With r²SCAN+rVV10 on rescaled rev-vdW-DF2 geometries, we obtain for the Mo(111) slab with a single W-for-Mo substitution at 5.2 Å depth (remark: the same calculation in rev-vdW-DF2 missed its lab check on pure metals) an E_f(W_Mo) with respect to solid W and Mo of 0.03 eV.
Calculations on the isolated neutral Zn–Hg diatomic system (spin-polarized (unrestricted), lowest state found) with scalar-relativistic r²SCAN yield a net number of unpaired electrons at 2.4 Å of 0.00, a net number of unpaired electrons at 2.6 Å of 0.00 and a net number of unpaired electrons at 2.8 Å of 0.00.
With rev-vdW-DF2//r²SCAN+rVV10, we obtain for adsorbed CH4 on fluorinated bixbyite-phase In2O3(111) with a bridging F density of 3.4 nm⁻² (undissociated, 0.56 molecules/nm²) (remark: not checked against measurements) an adsorbate binding energy E_b (more negative = stronger binding) of -0.23 eV.
With HSE06 hybrid DFT, we obtain for interstitial H near the interface of amorphous HfO2 on amorphous InGa3Zn2O8 (1.1 Å into the amorphous InGa3Zn2O8 from interface 1, bonded to 1 O at charge +1, bonded to 2 Zn at charge -1) (remark: one site in one model; one charge is only metastable; this method missed its lab check; includes rebonding) a ΔQ between the relaxed geometries of charge states +1 and -1 of 19.4 amu^½ Å.